MACE-MPA-0 (machine-learned potential) gives Sn₂Ag [P6₃/mmc] a volume per atom of 24.8 Å3/atom.
GGA-PBEsol predicts that Al₂GaBSb₄ [R3m] (remark: without LO-TO splitting) has a highest Γ-point phonon frequency of 550 1/cm.